At the r2SCAN ΔSCF on r2SCAN+rVV10 geometries level, an Al atom (bonded to 3 Cl, and to 2 F of the surface) of intact adsorbed AlCl3 on F/AlN(0001) at θ = 0.75 F per surface Al (surface coverage 1.00 nm⁻²) (remark: its lab check passed, but had no case like this; the slab has an unscreened polarization field; partly dissociated, with a bond stretched by over 18%; the slab's own field lowers the top's lines by roughly 0.55 eV against the substrate's; at best metastable, as a reacted form is lower; a bond of the surface opens) shows an Al 2p3/2 chemical shift referenced to the substrate's own Al 2p3/2 line of 2.42 eV and an Al 2p3/2 CLS in the initial-state approximation, relative to the substrate peak of 1.71 eV.
At the HSE06 ΔSCF on r2SCAN+rVV10 geometries level, an Al atom (bonded to 3 C, and to As of the surface) of intact adsorbed AlMe3 on clean GaAs(110) slab (surface coverage 0.74 nm⁻²) (remark: not checked against measurements) shows an Al 2p3/2 core-level shift vs. Al bonded to 3 C in gas-phase Al(CH3)3 of -1.17 eV.
At the HSE06 ΔSCF on r2SCAN+rVV10 geometries level, an Al atom (bonded to 3 O, and to O of the surface) of intact adsorbed Al(OEt)3 on silanol-terminated SiO2 (α-cristobalite, (101) face) with 4.9 single ≡Si–OH sites per nm² (surface coverage 0.61 nm⁻²) (remark: not checked against measurements) shows a core-level Al 2p3/2 binding-energy shift (relative to Al bonded to 3 O in gaseous Al(OEt)3) of -0.45 eV.
At the RPBE ΔSCF on r2SCAN+rVV10 geometries level, an Al atom (in AlCl2; bonded to 2 Cl, and to 3 Co of the surface) of the adsorbed product of the step AlCl3 → AlCl2* + Cl* on bare Co(0001) slab (surface coverage 1.19 nm⁻²) (remark: not checked against measurements; the product may have lower forms) shows a shift in Al 2p3/2 core ionisation energy (binding energy plus adsorbate-free surface work function) relative to aluminum attached to 3 Cl in AlCl3 gas of -4.17 eV.
According to HSE06 ΔSCF on r2SCAN+rVV10 geometries, an Al atom (in CH2AlCl; bonded to C and Cl, and to C of the surface) of reacted AlMe2Cl (split into CH2AlCl (on C), CH3 (on C) and H (on C)) on bare diamond(100), with symmetric dimers (2×1) (coverage 0.99 per nm²) (remark: not checked against measurements; other products may be lower) has an Al 2p3/2 photoelectron binding-energy shift ΔE_b, taking Al bonded to 2 C and Cl in gaseous AlCl(CH3)2 as zero of -0.60 eV.
According to PBEsol ΔSCF on r2SCAN+rVV10 geometries, a surface Al atom (bonded to 5 O; 1.4 Å below the adsorbate-free surface's top heavy atom) beside intact adsorbed NbCl5 on hydroxylated α-Al2O3(0001) (15.3 bridging OH/nm²) (surface coverage 0.73 nm⁻²) (remark: its lab check passed, but had no case like this; a bond of the surface opens) has an Al 2p3/2 chemical shift referenced to the substrate's own Al 2p3/2 line of 0.44 eV.